Simulation summary

Compound; Space group; Case; Functional; Remark; Isotropic ²⁹Si hyperfine coupling a [MHz]; Axial ²⁹Si hyperfine coupling b (A∥ = a + 2b) [MHz]
4H-silicon carbide; P6₃mc, hexagonal; Hg dopant on a Si site, 4H polytype, charge -1, spin 1/2, on the hexagonal site of Si, about C1 symmetry, nucleus: Si with 4 C at 1.84 to 1.90 Å, 1.84 Å from the atom with the most spin, mean of 2 alike; PBEsol on HSE06 geometries; the isotropic part lacks core polarization; 12.8; -0.01